Formula & Case & Method & Remark & Shortest bond from adsorbate C to surface Ir [Å] & Shortest bond from adsorbate N to surface Ir [Å] & C-N bond length within the adsorbate [Å] \\
\hline
CN adsorbed on Ir(211) precovered with 3.7 CHC per nm² & 1.09 nm² cell & rev-vdW-DF2 & the search may have missed a lower arrangement of the layer & 1.96 & 2.40 & 1.20 \\